Simulation summary

According to r²SCAN, a B–B defect pair (B_C–B_Si) in 4H-CSi (P63mc) (most stable geometry for each charge state) (remark: not checked against measurements) has a (0/-) charge transition level above the VBM of 1.03 eV, a rate of change with pressure of ET − EV for the (0/-1) level of -7 meV/GPa and a d(EC − ET)/dp, 0/-1 level of 9 meV/GPa.

At the HSE level, Cr on the Ge site (Cr_Ge) in cristobalite-like GeSe2 (I-42d) (remark: less sure for a partly filled d or f shell; the host's gap may be too narrow; this method missed its lab check) shows a (0/-) charge transition level above the VBM of 0.94 eV, a (0/-) charge transition level below the CBM of 1.54 eV, a (-/2-) charge transition level above the VBM of 1.89 eV and a (-/2-) charge transition level below the CBM of 0.58 eV.

According to DD-RSH-CAM, Rh on the Al site (Rh_Al) in alpha-Al2O3 (remark: less sure for a partly filled d or f shell; the carriers may be the host's own; a charge may not be stable; the host's gap may be too wide) has a (2+/+) charge transition level above the VBM of 1.10 eV and a (2+/+) charge transition level below the CBM of 8.88 eV.

At the r²SCAN with HSE06 band edges level, Mn on the Si site (Mn_Si) in β-N4Si3 (remark: less sure for a partly filled d or f shell; the host's gap may be too narrow; this method missed its lab check) shows a (+/0) charge transition level above the VBM of 1.16 eV, a (+/0) charge transition level below the CBM of 4.61 eV, a (0/-) charge transition level above the VBM of 2.05 eV, a (0/-) charge transition level below the CBM of 3.72 eV, a (-/2-) charge transition level above the VBM of 3.29 eV and a (-/2-) charge transition level below the CBM of 2.48 eV.

At the DD-RSH-CAM level, P at an interstitial site (P_i) in polar orthorhombic HfO2 (Pca21) (remark: a lower state may be missing; an unsure finite-size correction; this method missed its lab check) shows a (5+/3+) charge transition level above the VBM of 3.35 eV and a (5+/3+) charge transition level below the CBM of 3.75 eV.

According to r²SCAN with HSE06 band edges + a polaron self-interaction correction, Ba on Al's site in wurtzite AlN (P63mc) (remark: the host's gap may be too narrow; this method missed its lab check) has a (0/-) charge transition level above the VBM of 1.86 eV and a (0/-) charge transition level below the CBM of 3.74 eV.

At the HSE level, N on the O site (N_O) in O2Zr (Pca21) (Wyckoff 4a site, coordinated by 3 Zr and 1 O, mean neighbour distance 2.23 Å) (remark: an unsure finite-size correction; the carriers may be the host's own; a charge may not be stable; the host's gap may be too narrow; not checked against measurements) shows a (5+/4+) charge transition level above the VBM of 0.36 eV and a (5+/4+) charge transition level below the CBM of 5.17 eV.

At the r²SCAN with HSE06 band edges level, Au on the Ga site (Au_Ga) in monoclinic Ga2O3 (4i Wyckoff site, 6 O neighbours, mean distance 2.00 Å) (remark: spin-orbit coupling matters here, and is left out; less sure for a partly filled d or f shell; the host's gap may be too narrow) shows a (2+/+) charge transition level above the VBM of 1.46 eV, a (2+/+) charge transition level below the CBM of 2.73 eV, a (+/0) charge transition level above the VBM of 2.26 eV, a (+/0) charge transition level below the CBM of 1.93 eV, a (0/-) charge transition level above the VBM of 3.27 eV and a (0/-) charge transition level below the CBM of 0.92 eV.